HSEsol gives Sr2MnO3 [C2/c] (+2% biaxial strain in the (001) plane) (remark: not the ground state) a maximum spin magnetic moment on a single atom of 4.374 Bohr magnetons.
r²SCAN gives Hf3CoNi2Si3 [P3m1] (+4.5% uniaxial strain along [0001], other dimensions held) a mean density of states in a window of roughly ±0.2 eV centred on EF of 0.613 states/eV per atom, an energy relative to the unstrained structure of 20.62 meV/atom and a uniaxial stress σ (positive in tension) of 8.511 GPa.
r²SCAN predicts that InCoGaF6 [C2] has a magnetic moment of 0.33 μB/atom.
PET-OMat-S (machine-learned potential) predicts that ZrFeGa5 [P4/mmm] has an elastic modulus C44 of 63.98 GPa, a VRH Poisson's ratio of 0.248, a polycrystalline longitudinal sound velocity of 5.097 km/s, an isotropic aggregate VS of 2.951 km/s and a θD from elastic constants of 383.9 K.
PET-OMAD-S (machine-learned potential) predicts that Hf2BAs [Cmcm] has an E_f of -0.79 eV atom⁻¹.
r²SCAN predicts that Ba2PbZr3O9 [C2] (+2.4% biaxial strain in the (100) plane) has a maximum first-shell bond length around zirconium of 2.247 Å and a lattice strain perpendicular to the (100) planes of -1.575 %.
HSE06 predicts that Ru2Ni2Cu2AlGa [P4mm] (remark: doubtful: it includes the strain energy of another functional's geometry) has an E_f of -0.13 eV atom⁻¹.
PET-MAD-S 1.6 (machine-learned potential) predicts that LiGaCl4 [I-4] has a shear modulus (VRH average) of 4.51 GPa, a Young's modulus E in the Hill approximation of 11.11 GPa, an elastic modulus C11 of 10.03 GPa, an elastic modulus C12 of 2.53 GPa, an elastic modulus C13 of 7.42 GPa and an elastic modulus C33 of 15.34 GPa.